Calculated properties

DFT-r2SCAN gives a neutral Ca vacancy (VCa) in As4CaIn2Sr2 (P-1, no. 2) (36-atom cell) (remark: doubtful: the cell's symmetry or starting geometry may have kept it from a lower structure) a mean outward shift of the defect site's first shell of neighbours of -0.214 Å and a largest shift of a host atom of 1.214 Å.